Computed values

Task: estimate the r2SCAN meta-GGA result for the metal atom (of those within 4 Å) whose 1s level changes most at an O vacancy (charge +2) in amorphous In-Ga-Zn-O (In:Ga:Zn = 2:1:3) (remark: such values missed their lab check, which had only other elements; a learned potential made the glass).
Answer: size of the quadrupole coupling C_Q of ¹¹⁵In (mean over 4 sites where that is In) 387 MHz, size of the quadrupole coupling C_Q of ¹¹⁵In (lowest of 4 sites where that is In) 340 MHz, size of the quadrupole coupling C_Q of ¹¹⁵In (highest of 4 sites where that is In) 433 MHz and scatter (1σ) of the size of the quadrupole coupling C_Q of ¹¹⁵In (over 4 sites where that is In) 38 MHz

Task: estimate the LAK on r²SCAN geometries result for the nearest metal to an H on metal at an O vacancy holding one H (charge +1) in amorphous In-Ga-Zn-O (In:Ga:Zn = 4:1:1) (remark: such values missed their lab check, which had only other elements; a learned potential made the glass; some sites include a lasting rearrangement of the glass).
Answer: size of the quadrupole coupling C_Q of ¹¹⁵In (mean over 8 sites where that is In) 236 MHz, size of the quadrupole coupling C_Q of ¹¹⁵In (lowest of 8 sites where that is In) 66 MHz, size of the quadrupole coupling C_Q of ¹¹⁵In (highest of 8 sites where that is In) 385 MHz, scatter (1σ) of the size of the quadrupole coupling C_Q of ¹¹⁵In (over 8 sites where that is In) 108 MHz, size of the quadrupole coupling C_Q of ¹¹⁵In (mean over the 5 sites where it's bonded to 4 O and 1 H) 286 MHz and size of the quadrupole coupling C_Q of ¹¹⁵In (mean over the 3 sites where it's bonded to 5 O and 1 H) 155 MHz

Task: estimate the LAK on r²SCAN geometries result for a metal with a share of the trapped electrons at an O vacancy holding one H (charge -1; with two electrons trapped on metals) in a-InGaZnO4 (cooling rate 3 K/ps) (remark: such values missed their lab check, which had only other elements; a learned potential made the glass; some sites may ionize in a larger cell; some sites include a lasting rearrangement of the glass; most sites are probably less stable than at charge +1).
Answer: size of the quadrupole coupling C_Q of ¹¹⁵In (mean over the 4 sites where it's bonded to 5 O) 195 MHz

Task: estimate the LAK on r²SCAN geometries result for a metal with a share of the trapped electrons at an O vacancy holding one H (charge -1; with two electrons trapped on metals) in amorphous In-Ga-Zn oxide (In:Ga:Zn = 1:1:4) (remark: such values missed their lab check, which had only other elements; a learned potential made the glass; most sites may ionize in a larger cell; some sites include a lasting rearrangement of the glass; most sites are probably less stable than at charge +1).
Answer: size of the quadrupole coupling C_Q of ¹¹⁵In (mean over 8 sites where that is In) 277 MHz, size of the quadrupole coupling C_Q of ¹¹⁵In (lowest of 8 sites where that is In) 136 MHz, size of the quadrupole coupling C_Q of ¹¹⁵In (highest of 8 sites where that is In) 467 MHz and scatter (1σ) of the size of the quadrupole coupling C_Q of ¹¹⁵In (over 8 sites where that is In) 112 MHz

Q: What does r2SCAN meta-GGA give for a metal with a share of the trapped electrons at an O vacancy (charge 0) in amorphous In-Ga-Zn-O (In:Ga:Zn = 2:1:1) (remark: such values missed their lab check, which had only other elements; a learned potential made the glass; some sites may ionize in a larger cell; some sites include a lasting rearrangement of the glass)?
A: The size of the quadrupole coupling C_Q of ¹¹⁵In (mean over the 8 sites where it's bonded to 5 O) is 217 MHz.